* Sb2TeSe2 in C2/m: HSE06+D3(BJ) theoretical band gap 0.32 eV
* Na2BaSiSe4 in I-42m: r2SCAN meta-GGA energy of formation -1.38 eV per atom
* Y6ScInN8 in P2/m, -1.5% (100) biaxial strain, out-of-plane dimension fixed: r2SCAN meta-GGA mean distance to the nearest neighbour 2.363 Å, shortest distance from Sc to its first shell of neighbours 2.299 Å, longest distance from Sc to its first shell of neighbours 2.352 Å
* TaNb2WSe8 in Imm2: r2SCAN+rVV10 theoretical band gap 0.00 eV
* C2H2BClF3N in P-1, external pressure of 0.5 GPa: HSE06+D3(BJ) (remark: doubtful) hole mass (harmonic mean over directions) 5.052 m_e
* Pb3HfTi2O9 in Pm: DFT-LDA (remark: doubtful) mean electron mass 0.95 electron masses
* cubic PbHfO3 in Pm-3m: r2SCAN meta-GGA onset of strong absorption (10 per μm) 3.666 eV, reflectance at 589 nm 19.21 %, refractive index at 589 nm 2.561, extinction coefficient at 589 nm 0.000, refractive index at 193 nm 2.582, extinction coefficient at 193 nm 1.651
* C12H8N2O4 in P-1: r2SCAN+D3(BJ) theoretical smallest direct gap 2.663 eV
* Mg2HgZnTe4 in Cm: HSE06 hybrid DFT (remark: doubtful: it includes the strain energy of another functional's geometry) energy of formation -0.72 eV per atom
* YMnRh2 in P4/mmm: PET-OMat-S (machine-learned potential) shear modulus (Hill average) 53.37 GPa, Young's modulus (Hill average) 139.4 GPa, elastic constant C11 189.2 GPa, elastic constant C12 74.77 GPa, elastic constant C13 94.32 GPa, elastic constant C33 174.9 GPa
* Pb4GeS4Se in R3m: N12 hole mass (harmonic mean over directions) 0.186 m_e
* Zr5TaGe4 in P4/m, (001) in-plane biaxial strain of +2%: GAM (remark: doubtful: the k-mesh, or the interpolation on it, may be too coarse) density of states within about 0.2 eV of the Fermi level 0.578 states/eV per atom
* Sr2RuFeSe6 in C2/m: OFR2 (remark: not the ground state) density of states within about 0.2 eV of the Fermi level 0.720 states/eV per atom, spin polarisation near the Fermi level -6.71 %, largest spin moment on one atom 3.168 μB
* Pt2Ni3TiAl6 in Amm2, [100] axis strained uniaxially by +1.5%: GGA-PBEsol volume 13.4 Å³ per atom
* Ca4ZnSe5 in R-3m: HSE06 hybrid DFT theoretical band gap 2.93 eV
* Zn4Pb3Se3Te4 in R3m, lattice fixed to that of Zn4Hg3Se3Te4: r2SCAN meta-GGA mean distance to the nearest neighbour 2.632 Å, mean distance from the Pb site to its 4 nearest neighbours 2.954 Å